Simulation summary

| Formula | Space group | Theory | Remark | E<sub>f</sub> [eV per atom] |
|---|---|---|---|---|
| TiNbZn | Imm2 | rMS-RPBEl | doubtful: it includes the strain energy of another functional's geometry | -0.07 |
| TiIr<sub>2</sub>Ga | I4/mmm | PBEsol | - | -0.79 |